First-principles data

## ordered GaAl2O5 (space group Pnnm), magnesium at the aluminum position
r2SCAN, against HSE06's band edges results
energy separation between the deepest defect level and the nearest band edge: 1.88 eV
acceptor ionization energy: 1.88 eV
classical capture barrier: 1.21 eV
acceptor-related photoluminescence band maximum ħω_max: 2.50 eV

## ordered CdSn0.5Si0.5P2 (space group I-4), sodium at the cadmium position
r2SCAN, against HSE06's band edges results
energy separation between the deepest defect level and the nearest band edge: 0.20 eV
acceptor ionization energy: 0.20 eV
classical capture barrier: 1.52 eV
acceptor-related photoluminescence band maximum ħω_max: 1.43 eV

## YLa3O6 (space group R-3), calcium at the lanthanum position
r2SCAN, against HSE06's band edges results
energy separation between the deepest defect level and the nearest band edge: 0.88 eV
acceptor ionization energy: 0.88 eV

## Ge4Se9 (space group Pca21), gallium at the germanium position
r2SCAN+rVV10, against HSE06's band edges results
energy separation between the deepest defect level and the nearest band edge: 0.72 eV
donor ionization energy ΔE_D from the conduction band edge: 2.13 eV
acceptor ionization energy: 0.72 eV
classical capture barrier: 0.52 eV
acceptor-related photoluminescence band maximum ħω_max: 1.04 eV

## AgC6F5 (space group Cmcm), boron at the carbon position
r2SCAN+rVV10, against HSE06's band edges results
energy separation between the deepest defect level and the nearest band edge: 1.85 eV
dopant acceptor ionisation energy from the valence-band edge: 1.85 eV

## orthorhombic CaGeO3 perovskite, interstitial zinc
r2SCAN, against HSE06's band edges results
energy separation between the deepest defect level and the nearest band edge: 0.19 eV

## chalcopyrite MgSiAs2 (space group I-42d), lithium at the magnesium position
r2SCAN, against HSE06's band edges results
energy separation between the deepest defect level and the nearest band edge: 0.04 eV
dopant acceptor ionisation energy from the valence-band edge: 0.04 eV

## wurtzite InP (space group P63mc), interstitial hydrogen
r2SCAN+rVV10, against HSE06's band edges results
energy separation between the deepest defect level and the nearest band edge: 0.34 eV
donor ionization energy ΔE_D from the conduction band edge: 0.34 eV
acceptor ionization energy: 1.13 eV
ΔE_form(H_i, q = +1) at the VBM: 0.98 eV

## Zn2CdSe3 (space group Cc), lithium at the zinc position
a hydrogen-like model (on r2SCAN+rVV10's band mass) results
remark: a hydrogen-like estimate
energy separation between the deepest defect level and the nearest band edge: 0.08 eV
dopant acceptor ionisation energy from the valence-band edge: 0.08 eV

## Sn2LiP3O10 (space group P21/c), silicon at the phosphorus position
r2SCAN, against HSE06's band edges results
energy separation between the deepest defect level and the nearest band edge: 2.12 eV
dopant acceptor ionisation energy from the valence-band edge: 2.12 eV

## Al4C2SeS (space group I-4), Be on Al's site
r2SCAN, against HSE06's band edges results
energy separation between the deepest defect level and the nearest band edge: 0.62 eV
dopant acceptor ionisation energy from the valence-band edge: 0.62 eV

## C4H4I2 (space group P-1), boron at the carbon position
r2SCAN+rVV10, against HSE06's band edges results
energy separation between the deepest defect level and the nearest band edge: 1.34 eV
dopant acceptor ionisation energy from the valence-band edge: 2.13 eV

## CaRbAs (space group P4/nmm), interstitial hydrogen
r2SCAN+rVV10, against HSE06's band edges results
energy separation between the deepest defect level and the nearest band edge: 0.97 eV
donor ionization energy ΔE_D from the conduction band edge: 0.97 eV
ΔE_form(H_i, q = +1) at the VBM: 0.07 eV

## cubic ZrBaO3, interstitial copper
r2SCAN, against HSE06's band edges results
energy separation between the deepest defect level and the nearest band edge: 2.34 eV

## ZrSnO4 (space group Cmmm), interstitial Fe
r2SCAN, against HSE06's band edges results
energy separation between the deepest defect level and the nearest band edge: 1.92 eV

## PbS3 (space group P21/m), interstitial H
r2SCAN+rVV10, against HSE06's band edges results
energy separation between the deepest defect level and the nearest band edge: 0.24 eV
donor ionization energy ΔE_D from the conduction band edge: 0.24 eV
acceptor ionization energy: 0.42 eV
ΔE_form(H_i, q = +1) at the VBM: 0.57 eV